First-principles data

monoclinic C8H8Br2CoN2S2 (No. 15) by r2SCAN+rVV10 → mean Bader basin volume (N) 17.1 Å³, mean Bader basin volume (H) 4.4 Å³, mean Bader basin volume (Co) 12.9 Å³, mean Bader basin volume (C) 9.8 Å³, mean Bader basin volume (S) 26.0 Å³, mean Bader basin volume (Br) 39.5 Å³
monoclinic PuAg3Br2F6 (No. 12) by r2SCAN+U → sizes of spin moments (with spin-orbit coupling, Pu) 2.62 μB, net spin moment (with spin-orbit coupling) 2.85 μB per formula unit